Computed values

| crystal | system | method | remark | result |
|---|---|---|---|---|
| interstitial F in the subsurface of Ni/Si-terminated NiSi(010) | b shortest, c longest (b < a < c), F layer of 5.2 nm⁻², 3 per cell, least tightly bound atom in the most stable site between 2.15 and 4.3 Å below the surface, with the others still on the surface | rev-vdW-DF2 | - | height of F relative to the top atomic plane of the clean surface -2.13 angstrom; nearest-neighbor F–Si distance 1.69 angstrom; nearest-neighbor F–Ni distance 2.06 angstrom; distance d_F–F to the nearest neighbouring F of the overlayer 4.37 angstrom; Bader charge of the fluorine atom -0.90 e |
| subsurface F interstitial at the Al-terminated NiAl(100) surface | areal fluorine concentration 1.5 nm⁻², lowest-energy configuration with the atom 2.15–4.3 Å below the surface | rev-vdW-DF2 | - | height of F relative to the top atomic plane of the clean surface -4.15 angstrom; nearest-neighbor F–Al distance 1.84 angstrom; nearest-neighbor F–Ni distance 2.08 angstrom; Bader charge of the fluorine atom -1.00 e |
| atomic F on the N-terminated ε-TaN(10-11) surface | weakest-bound F at 4.8 atoms/nm² (4/cell), most stable site, others still adsorbed | rev-vdW-DF2 | - | height of F relative to the top atomic plane of the clean surface 0.54 angstrom; nearest-neighbor F–Ta distance 2.09 angstrom; distance between F and its nearest F neighbour 2.54 angstrom; distance d_F–F to the nearest neighbouring F of the overlayer 2.54 angstrom; Bader charge of the fluorine atom -0.71 e |
| interstitial F in the subsurface of Si/Ti-terminated Ti<sub>5</sub>Si<sub>3</sub>(0001) | areal fluorine concentration 2.1 nm⁻², lowest-energy configuration with the atom 2.15–4.3 Å below the surface | rev-vdW-DF2 | - | height of F relative to the top atomic plane of the clean surface -3.82 angstrom; nearest-neighbor F–Ti distance 2.25 angstrom; Bader charge of the fluorine atom -0.87 e |
| surface-bound atomic fluorine on tungsten (110) | weakest-bound F at 10.5 atoms/nm² (6/cell), most stable site, others still adsorbed | rev-vdW-DF2 | - | height of F relative to the top atomic plane of the clean surface 1.69 angstrom; nearest-neighbor F–W distance 2.11 angstrom; distance between F and its nearest F neighbour 2.56 angstrom; distance d_F–F to the nearest neighbouring F of the overlayer 2.56 angstrom; Bader charge of the fluorine atom -0.65 e |
| F_Ni in FM Ni(100) (site depth 3.4 Å) | - | rev-vdW-DF2 | - | height of F relative to the top atomic plane of the clean surface -3.20 angstrom; off-site displacement of F 0.46 angstrom; nearest-neighbor F–Ni distance 2.15 angstrom; Bader charge of the fluorine atom -0.70 e; change in the total magnetic moment of the slab -0.1 Bohr magnetons; Δr<sub>max</sub> (host atoms) 0.08 angstrom |
| Ni-terminated δ-Ni<sub>2</sub>Si(100) slab with F in a subsurface interstitial position | in the b < a < c setting, F surface density 1.9 atoms/nm², most stable site at depth d, 2.15 Å ≤ d ≤ 4.3 Å | rev-vdW-DF2 | metastable, as a structure with a displaced host atom lies lower | height of F relative to the top atomic plane of the clean surface -3.90 angstrom; nearest-neighbor F–Si distance 1.75 angstrom; nearest-neighbor F–Ni distance 2.05 angstrom; Bader charge of the fluorine atom -0.89 e |
| subsurface interstitial F under the Sc-terminated ScSi(010) surface | axes c < a < b, the most weakly bound atom of an adsorbed layer of 5.2 F atoms/nm² (3 per cell), with the others left on the surface, most stable site up to 2.15 Å deep | rev-vdW-DF2 | - | height of F relative to the top atomic plane of the clean surface -1.64 angstrom; nearest-neighbor F–Si distance 2.05 angstrom; nearest-neighbor F–Sc distance 2.12 angstrom; distance d_F–F to the nearest neighbouring F of the overlayer 3.90 angstrom; Bader charge of the fluorine atom -0.93 e |